First-principles data

Within HSE06 ΔSCF on r2SCAN geometries, a P–O defect pair (P_{S}–O_{S}) in 2H-moly disulfide (P6_3/mmc) (2H polytype, at the measured lattice, charge -1, atom: Mo with 1 O at 2.06 Å, 4 S at 2.39 to 2.42 Å and 1 P at 2.44 Å, 2.1 Å from the defect) (remark: such values missed their lab check, which had only other elements) is found to have a core-level Mo 3d binding-energy shift (relative to the perfect crystal) of -0.49 eV.